Calculated properties

arsenic(III) selenide (As2Se3) (C2/m, no. 12), 2D sheet, N = 2 layers / PBE+D3(BJ) / cleaving energy 0.5 J/m2
B2 MgY (110) (Pm-3m, no. 221), 16.1 Å thick film / DFT-PBE / average DOS within approximately ±0.2 eV of the Fermi level 1.342 states/eV per atom
TiSiC2 (P3m1, no. 156), Ta-for-Ti substitution (site 2 of 3), substitution level 1/9 / DFT-PBE / ΔE_sub 0.8 eV
In2NP (P3m1), (11-20) surface, 7.8 Å film / DFT-r2SCAN / calculated direct band gap 0.859 eV
Cs2FI (P4/mbm, no. 127) / DFT-PBEsol / elastic Debye temperature θ_D 116.7 K
HfZrTi2O8 (Imm2, no. 44), Al-for-Ti substitution (site 2 of 2), x_Al = 25% / DFT-HSE06 (remark: doubtful) / total spin magnetic moment of the cell 0.999 Bohr magnetons
NiMg (Pm-3m, no. 221), Pt-for-Ni substitution, substitution level 1/16 / DFT-PBEsol / average DOS within approximately ±0.4 eV of the Fermi level 0.472 states/eV per atom
ScNbSi2 (100) (Pmn21, no. 31), 5.5 Å thick film / PET-OMat-S (machine-learned potential) / E_surf 1.6 J/m2
B2 SrCd (110), 16.9 Å thick film / r2SCAN+D3(BJ) / average DOS within approximately ±0.2 eV of the Fermi level 0.831 states/eV per atom
InGa2AlP4 (Cm), (010) surface, 3.9 Å film / DFT-r2SCAN / calculated E_g 2.3 eV
ZnGeN2 (R-3m), (10-10) surface, 4.3 Å film / DFT-PBE / mean NN distance 1.903 Å / film thickness (nucleus to nucleus) 5.174 Å / minimum interatomic distance 1.806 Å
Mg2ZnCd3O6 (Cm, no. 8) / SevenNet-l3i5 (machine-learned potential) / volume per atom 15 Å³/atom
GaAlO3, Zn substituting for Ga in a sheet, 1 in 7 / DFT-PBEsol / lattice constant a 2.980 Å / thickness t measured between outermost atomic centres 4.462 Å / average distance from the impurity site to the 4 nearest atoms 1.933 Å / change in the in-plane area per atom 0.432 %
In2Ga2P3As (Cmm2, no. 35) / WC / calculated maximum bandgap in the neighbourhood of the Fermi energy 0.649 eV / calculated highest occupied to lowest unoccupied eigenvalue gap 0.649 eV
InGaTe2 (P-6m2, no. 187), Pb-for-Ga substitution, x_Pb = 12.5% / PBE+D3(BJ) / lattice constant a 4.234 Å / lattice constant c 16.93 Å / average distance from the impurity site to the 4 nearest atoms 2.929 Å / change in average atomic volume 1.716 %
MgZnO2 (010) (Cm, no. 8), 6.5 Å thick film / HSE06@PBE / valence band maximum below the vacuum level 7.1 eV